Calculated properties

r2SCAN+rVV10 gives Rb$_2$CuHgCl$_6$ (C2/c, #15) a computed E$_g$ of 1.1 eV.

r2SCAN+rVV10 gives ThTiF8 (P4/nbm) a computed E$_g$ of 1.6 eV.

r2SCAN0 predicts that Rb$_2$LiAlF$_6$ (P4/mmm, #123) has a computed E$_g$ of 10.6 eV.

DFT-PBE gives ReNi4Ir3 (P-4m2) a computed E$_g$ of 0.0 eV.